[LAK] LaAg2Si2 [I4/mmm]: computed band gap = 0.0 eV
[DD-RSH-CAM] C16H16N2S4 [P-1]: computed band gap = 4.3 eV
[GW (G0W0 from PBE)] BaZr4O9 [Pmmn], on the lattice of BaTi4O9: computed band gap = 4.4 eV
[LAK] NbW3SSe7 [P3m1]: computed band gap = 0.0 eV
[WC] Al3PAs2 [Immm]: computed band gap = 0.0 eV
[hybrid DFT (HSE06)] C8H6CrS4 [P-1]: computed band gap = 2.8 eV
[hybrid DFT (HSE06)] CaIn2GeO6 [R-3], R-3 order with 40% unlike pairs: computed band gap = 3.9 eV
[hybrid DFT (HSE06)] Ba2ZnMoO6 [Fm-3m]: computed band gap = 3.7 eV
[HSEsol] chalcopyrite zinc tin arsenide, +0.75% biaxial strain in the (001) plane: computed band gap = 0.5 eV; vs measured: unstrained ZnSnAs2 (I-42d): band gap = 0.7 eV
[GW (G0W0 from r2SCAN)] In2AlP2As [Cm]: computed band gap = 1.8 eV
[hybrid DFT (HSE06)] In7NAs6 [R3m], +1.6% biaxial strain in the (0001) plane, other dimensions held: computed band gap = 0.0 eV
[DD-RSH-CAM] LaAlF6 [Fm-3m], +1% uniaxial strain along [110]: computed band gap = 14.1 eV
[DFT (PBEsol)] monoclinic aluminum niobate [C2/m], +1.6% uniaxial strain along [010]: computed band gap = 3.5 eV
[HSE06@PBE] cubic potassium hexachlorostannate [Fm-3m], +1% biaxial strain in the (001) plane: computed band gap = 3.8 eV
[hybrid DFT (HSE06)] Na6AsPS8 [Pm], +2% uniaxial strain along [001], other dimensions held: computed band gap = 3.4 eV
[DFT (r2SCAN)] YNi2Cd [P6_3/mmc]: computed band gap = 0.0 eV